{"formula": "reaction Ni(tmeda)Cl2* → Ni(tmeda)Cl* + Cl* on Ni/Si-terminated NiSi(111) precovered with 2.6 H per nm²", "case": "1.54 nm² cell, tmeda: tetramethylethylenediamine", "xc": "RPBE//rev-vdW-DF2", "remark": "any barrier to entering the layer is left out; may be bound too weakly, as this method favours another spin", "energy of the activated complex relative to the reactant in the gas phase [eV]": 0.10}